Formula; Case; Method; Remark; ε(0/-) − E_v [eV]; Pressure coefficient of the (0/-1) transition level relative to the valence band maximum [meV/GPa]; Pressure coefficient of E_C − ε(0/-1) [meV/GPa]
m-zirconia; (N(O)–F(O)) defect complex, lowest-energy structure taken separately for each charge; HSE06; not checked against measurements; 5.23; 11; -15